According to r²SCAN+U, V2SiO4 in Fd-3m, No. 227 (temperature: 600) (remark: without scattering by spins) has a lattice thermal conductivity in its best direction at 600 K by the Boltzmann equation in r2SCAN+U of 15.07 W/(m K), a mean lattice thermal conductivity with one isotope of each element at 600 K by the Boltzmann equation in r2SCAN+U of 15.08 W/(m K), a lattice thermal conductivity along a at 600 K by the Boltzmann equation in r2SCAN+U of 15.07 W/(m K), a lattice thermal conductivity along b at 600 K by the Boltzmann equation in r2SCAN+U of 15.07 W/(m K) and a lattice thermal conductivity along c at 600 K by the Boltzmann equation in r2SCAN+U of 15.07 W/(m K).
At the r²SCAN level, the CaY7N8(1 0 0) surface in Fm-3m, No. 225 shows a surface energy of 1.08 J/m².
According to r²SCAN, from the elastic constants, VOF3 (vanadium oxytrifluoride) in I41/a, No. 88 has a longitudinal sound speed of a polycrystal of 3.18 km/s, a shear sound speed of a polycrystal of 2.03 km/s and a Debye temperature from the elastic constants of 267 K.
At the r²SCAN level, Ge5Si in Pbam, No. 55 shows a formation energy of 0.04 eV per atom.
At the HSE06 level, LaNdAl2O6 in R32 (remark: 4f moments left out) shows a magnetic moment of 0.00 μB per atom.
According to linear response in LDA, LuS (lutetium monosulfide) in P-6m2, No. 187 has a largest Stoner factor of 1.08.
According to r²SCAN, from the Fermi surface, HfTaN2 in P4/mmm, No. 123 has a mean plasma frequency of 9.77 eV.
According to r²SCAN+rVV10, ordered Cd0.75Zn0.25Ge0.5Si0.5As2 in P-4, No. 81 has a magnetic moment of 0.00 μB per atom.